Formula, Case, Functional, Remark, Result
a free-standing (011) film of 8 cation layers cut from polar orthorhombic (Pca21) ZrO2, "polar axis c, in-plane lattice relaxed, with areas as cut, bare, faces named by its polarization as cut", r2SCAN+rVV10, "not checked against measurements; the film left that phase as it relaxed, and what it became depends on the search", average M–O_3c bond length on the positive polar face 2.14 Å; average Bader charge on O atoms bonded to 3 cations at the positively polarized surface -1.32 e
free-standing cubic (P4̄3m) HfO₂(111) slab with 5 cation layers, "at -4.5% biaxial strain, bare, held to its symmetry", r2SCAN+rVV10, not checked against measurements; keeps its phase only while its symmetry is held, average M–O_3c bond length on the positive polar face 2.14 Å; average Bader charge on O atoms bonded to 3 cations at the positively polarized surface -1.33 e; average M–O_4c bond length on the positive polar face 2.16 Å; average Bader charge on O atoms bonded to 4 cations at the positively polarized surface -1.34 e